W₃Se₂Te₄ [P6̄m2], Se-site Sb, 1 of 8 replaced by r²SCAN+rVV10 → a 3.471 Å, c lattice constant 21.38 Å, doped-site bond distance d_avg, averaged over the 3 nearest neighbours 2.739 Å, ΔV/V (per-atom volumes) 0.382 %
In₃P₂As [P6₃mc], neutral P on the As site, pure-element reservoirs, 36-atom supercell by PET-OMat-S (machine-learned potential) → defect formation energy 0.0 eV
ScAlGe, (100) film, about 8 Å thick (on the ordered crystal's own axes), with Tl for the outermost Al by DFT-PBEsol → mean NN distance 2.638 Å, thickness d from the bottommost to the topmost atom 6.901 Å, substituent–host nearest-neighbor distance in the film 2.731 Å
La₅Pb₂O₁₂ [C2/m] by DFT-r2SCAN → E_f -2.7 eV/atom
orthorhombic LaYO3 [Pnma], (001) surface, 5.8 Å film by HISS (remark: doubtful: it includes the strain energy of another functional's geometry) → surface energy σ 1.3 J m⁻²
Sr₃Ta₄O₁₂ [Im3̄] by DFT-HSE06 (remark: doubtful) → average DOS within approximately ±0.4 eV of the Fermi level 0.140 states/eV per atom
HfCo₆Zn₅ (010) [Cmmm], 6.1 Å thin film by DFT-r2SCAN (remark: doubtful: the cells may be in different spin or electronic states, so their differences needn't come from the stated change) → average DOS within approximately ±0.2 eV of the Fermi level 0.742 states/eV per atom
dittmarite-type KH₂MnPO₅ (100), 11.3 Å thin film by LDA+U (remark: not the ground state) → total magnetic moment per atom 0.5 μB/atom